Simulation summary

Task: estimate the r2SCAN result for Mn2TaGe (I4/mmm, no. 139).
Answer: imaginary part of the interband dielectric function at 0.5 eV 62, imaginary part of the interband dielectric function at 0.75 eV 46, imaginary part of the interband dielectric function at 1 eV 38, imaginary part of the interband dielectric function at 1.25 eV 38, imaginary part of the interband dielectric function at 1.5 eV 37 and imaginary part of the interband dielectric function at 2 eV 26